Simulation summary

bare W(110) surface, reaction MoCl5 → MoCl4* + Cl* at a full inhibitor layer of phenylphosphonic acid (bound by PhPO3H2 → PC6H6O3* + ½ H2; 2.0 per nm²), less one molecule per cell,, 1.48 nm² cell, gas at 10 Pa; transition-state theory on rev-vdW-DF2//r2SCAN+rVV10 (remark: not checked against measurements; from a constrained structure, not a true saddle; other bonds change too; the product can fall back, so it assumes a further step that takes 1 s; with estimated vibrations); log10 of the site-normalised net rate (s⁻¹) at 250 °C, parallel reactions not considered: 3.6; log10 of the site-normalised net rate (s⁻¹) at 400 °C, parallel reactions not considered: 3.1; log10 of the site-normalised net rate (s⁻¹) at 550 °C, parallel reactions not considered: 2.7
amorphous HfO2 with 6.7 OH per nm², reaction O-[C2H6ClSi]* + HfCl4 → O-HfCl3* + [C2H6ClSi]Cl at a full inhibitor layer of dichlorodimethylsilane (bound by SiMe2Cl2 + H* → SiC2H6Cl* + HCl; 3.3 per nm²), 1.19 nm² cell, gas at 10 Pa; transition-state theory on ωB97M-V//r2SCAN+rVV10 (remark: not checked against measurements; from a constrained structure, not a true saddle; one patch of a glass that a learned potential made; with estimated vibrations); log10 of the site-normalised net rate (s⁻¹) at 150 °C, parallel reactions not considered: -19.8; log10 of the site-normalised net rate (s⁻¹) at 250 °C, parallel reactions not considered: -16.2; log10 of the site-normalised net rate (s⁻¹) at 350 °C, parallel reactions not considered: -13.8
bare Ru(0001) surface, reaction Ru(EtCp)2 → C14H17Ru* + H* (by C-H scission; Ru(EtCp)2 = bis(ethylcyclopentadienyl)ruthenium) at a full inhibitor layer of 1,3-diisopropylimidazol-2-ylidene (bound by IiPr → C9H15N2* + ½ H2; 1.9 per nm²), 1.57 nm² cell, gas at 10 Pa; transition-state theory on rev-vdW-DF2//r2SCAN+rVV10 (remark: not checked against measurements; assumes that the H is carried off; with estimated vibrations); log10 of the site-normalised net rate (s⁻¹) at 150 °C, parallel reactions not considered: -8.2; log10 of the site-normalised net rate (s⁻¹) at 250 °C, parallel reactions not considered: -6.9; log10 of the site-normalised net rate (s⁻¹) at 350 °C, parallel reactions not considered: -6.0
amorphous SiO$_{2}$ film surface with an areal OH density of 4.1/nm², reaction RuCpEt(CO)2 → Ru(C5H5)Et(CO)* + CO (RuCpEt(CO)2 = dicarbonyl(cyclopentadienyl)(ethyl)ruthenium) at a full inhibitor layer of bis(dimethylamino)dimethylsilane (bound by SiMe2(NMe2)2 + H* → SiC4H12N* + C2H7N; 2.1 per nm²), 1.45 nm² cell, gas at 10 Pa; transition-state theory on optB88-vdW//r2SCAN+rVV10 (remark: not checked against measurements; from a constrained structure, not a true saddle; one patch of a glass that a learned potential made; the slab has a lower form; with estimated vibrations); log10 of the site-normalised net rate (s⁻¹) at 150 °C, parallel reactions not considered: -22.4; log10 of the site-normalised net rate (s⁻¹) at 250 °C, parallel reactions not considered: -18.3; log10 of the site-normalised net rate (s⁻¹) at 350 °C, parallel reactions not considered: -15.5
clean TiN(100), reaction C8H17S* → C8H16 + SH* at a full inhibitor layer of 1-octanethiol (bound by OctSH → C8H17S* + ½ H2; 5.6 per nm²), 1.78 nm² cell; transition-state theory on rev-vdW-DF2//r2SCAN+rVV10 (remark: r2SCAN+rVV10 missed its lab check on layers' densities and losses; with estimated vibrations); log10 of the site-normalised net rate (s⁻¹) at 150 °C, parallel reactions not considered: -20.3; log10 of the site-normalised net rate (s⁻¹) at 250 °C, parallel reactions not considered: -13.8; log10 of the site-normalised net rate (s⁻¹) at 350 °C, parallel reactions not considered: -9.4; log10 of the site-normalised net rate (s⁻¹) at 450 °C, parallel reactions not considered: -6.2
bare Cu(111) surface, reaction Ru(EtCp)2 → Ru(EtCp)* + EtCp* (Ru(EtCp)2 = bis(ethylcyclopentadienyl)ruthenium) at a full inhibitor layer of 1,3-diisopropylimidazol-2-ylidene (bound by IiPr → IiPr*; 1.3 per nm²), less one molecule per cell,, 1.48 nm² cell, gas at 10 Pa; transition-state theory on r2SCAN+rVV10 (remark: not checked against measurements; with estimated vibrations); log10 of the site-normalised net rate (s⁻¹) at 150 °C, parallel reactions not considered: -10.9; log10 of the site-normalised net rate (s⁻¹) at 250 °C, parallel reactions not considered: -8.9; log10 of the site-normalised net rate (s⁻¹) at 350 °C, parallel reactions not considered: -7.6